DFT results

Calculations on amorphous Si0.5Zr0.5O1.45N0.36 in contact with GaN with r²SCAN (remark: a learned potential made the glass) yield an insulator density of 3.776 g/cm³ and an ε_inf (insulator) of 3.594.

With r²SCAN, we obtain for amorphous Ge0.9Al0.1O1.95 in contact with InAs (remark: a learned potential made the glass; this method failed its lab check) an insulator density of 3.483 g/cm³ and an ε_inf (insulator) of 2.551.

With r²SCAN, we obtain for amorphous Si0.7Mg0.3O1.7 on 4H-SiC (remark: a learned potential made the glass) an insulator density of 2.365 g/cm³ and an ε_inf (insulator) of 2.247.

Calculations on amorphous Sc0.5Si0.5O1.07N0.46 on 4H-SiC with r²SCAN (remark: a learned potential made the glass) yield an insulator density of 3.062 g/cm³ and an ε_inf (insulator) of 3.646.

Calculations on amorphous Al0.6Ti0.4O1.7 on monolayer MoTe2 with r²SCAN (remark: a learned potential made the glass; this method failed its lab check) yield an insulator density of 3.096 g/cm³ and an ε_inf (insulator) of 3.406.

Calculations on amorphous Nd0.6Hf0.4O1.7 in contact with GaN with r²SCAN (remark: a learned potential made the glass) yield an insulator density of 7.601 g/cm³ and an ε_inf (insulator) of 4.063.

Calculations on amorphous Nd0.6Ga0.4O0.91N0.39 in contact with InP with r²SCAN (remark: a learned potential made the glass; this method failed its lab check) yield an insulator density of 6.269 g/cm³ and an ε_inf (insulator) of 4.637.

Calculations on amorphous Ho0.5Sr0.5O1.07N0.12 in contact with GaN with r²SCAN (remark: a learned potential made the glass) yield an insulator density of 6.211 g/cm³ and an ε_inf (insulator) of 3.694.

Calculations on amorphous BeO on Ge with r²SCAN (remark: a learned potential made the glass; this method failed its lab check) yield an insulator density of 2.383 g/cm³ and an ε_inf (insulator) of 2.650.

Calculations on amorphous Si0.9La0.1O1.42N0.35 in contact with GaAs with r²SCAN (remark: a learned potential made the glass; this method failed its lab check) yield an insulator density of 2.779 g/cm³ and an ε_inf (insulator) of 2.592.

With r²SCAN, we obtain for amorphous Ho0.6Sc0.4O1.5 in contact with 4H-SiC (remark: a learned potential made the glass) an insulator density of 6.745 g/cm³ and an ε_inf (insulator) of 3.935.

Calculations on amorphous B2Ba2O5 in contact with 4H-SiC with r²SCAN (remark: a learned potential made the glass) yield an insulator density of 4.047 g/cm³ and an ε_inf (insulator) of 2.710.

Calculations on amorphous AlPO4 in contact with InGaAs2 with r²SCAN (remark: a learned potential made the glass; this method failed its lab check) yield an insulator density of 2.137 g/cm³ and an ε_inf (insulator) of 2.068.

Calculations on amorphous Be0.8Ta0.2O1.3 on GaN with r²SCAN (remark: a learned potential made the glass) yield an insulator density of 4.441 g/cm³ and an ε_inf (insulator) of 3.129.

Calculations on amorphous DyGaO3 in contact with GaN with r²SCAN (remark: a learned potential made the glass) yield an insulator density of 6.877 g/cm³ and an ε_inf (insulator) of 3.608.

Calculations on amorphous GeO1.71N0.19 in contact with GaN with r²SCAN (remark: a learned potential made the glass) yield an insulator density of 3.730 g/cm³ and an ε_inf (insulator) of 2.779.

Calculations on amorphous GaScO3 in contact with InAs with r²SCAN (remark: a learned potential made the glass; this method failed its lab check) yield an insulator density of 4.234 g/cm³ and an ε_inf (insulator) of 3.668.

With r²SCAN, we obtain for amorphous B0.6Nd0.4O1.5 in contact with GaN (remark: a learned potential made the glass) an insulator density of 4.513 g/cm³ and an ε_inf (insulator) of 3.063.

With r²SCAN, we obtain for amorphous Zr0.7Y0.3O1.85 in contact with Ge (remark: a learned potential made the glass; this method failed its lab check) an insulator density of 5.162 g/cm³ and an ε_inf (insulator) of 4.233.

With r²SCAN, we obtain for amorphous Ga0.9Mg0.1O1.45 in contact with Ge (remark: a learned potential made the glass; this method failed its lab check) an insulator density of 4.902 g/cm³ and an ε_inf (insulator) of 3.379.

With r²SCAN, we obtain for amorphous Ta0.9Zr0.1O2.45 in contact with GaN (remark: a learned potential made the glass) an insulator density of 6.536 g/cm³ and an ε_inf (insulator) of 3.876.

Calculations on amorphous Si0.6Al0.4O1.8 in contact with 4H-SiC with r²SCAN (remark: a learned potential made the glass) yield an insulator density of 2.327 g/cm³ and an ε_inf (insulator) of 2.228.

Calculations on amorphous B0.8Y0.2O1.5 on 4H-SiC with r²SCAN (remark: a learned potential made the glass) yield an insulator density of 2.598 g/cm³ and an ε_inf (insulator) of 2.465.

With r²SCAN, we obtain for amorphous Y0.7La0.3O1.5 on GaN (remark: a learned potential made the glass) an insulator density of 5.296 g/cm³ and an ε_inf (insulator) of 3.873.

Calculations on amorphous Al0.5Hf0.5O1.27N0.32 in contact with Si with r²SCAN (remark: a learned potential made the glass; this method failed its lab check) yield an insulator density of 6.585 g/cm³ and an ε_inf (insulator) of 3.885.

With r²SCAN, we obtain for amorphous Zr0.8Ba0.2O1.1N0.47 in contact with GaN (remark: a learned potential made the glass) an insulator density of 5.101 g/cm³ and an ε_inf (insulator) of 4.762.

With r²SCAN, we obtain for amorphous Hf0.6La0.4O1.8 in contact with single-layer WSe2 (remark: a learned potential made the glass; this method failed its lab check) an insulator density of 7.774 g/cm³ and an ε_inf (insulator) of 4.109.

Calculations on amorphous B0.8La0.2O1.5 on 4H-SiC with r²SCAN (remark: a learned potential made the glass) yield an insulator density of 3.041 g/cm³ and an ε_inf (insulator) of 2.579.

With r²SCAN, we obtain for amorphous Si0.9B0.1O1.95 in contact with 3C-SiC (remark: a learned potential made the glass; this method failed its lab check) an insulator density of 2.232 g/cm³ and an ε_inf (insulator) of 2.149.

Calculations on amorphous Al0.6Si0.4N1.13 in contact with Si with r²SCAN (remark: a learned potential made the glass; this method failed its lab check) yield an insulator density of 2.848 g/cm³ and an ε_inf (insulator) of 4.014.

Calculations on amorphous Lu0.6Hf0.4O1.24N0.31 in contact with Ge7Sn with r²SCAN (remark: a learned potential made the glass; this method failed its lab check) yield an insulator density of 9.403 g/cm³ and an ε_inf (insulator) of 4.305.

With r²SCAN, we obtain for amorphous Y0.8Zr0.2O0.97N0.42 in contact with GaN (remark: a learned potential made the glass) an insulator density of 4.963 g/cm³ and an ε_inf (insulator) of 4.703.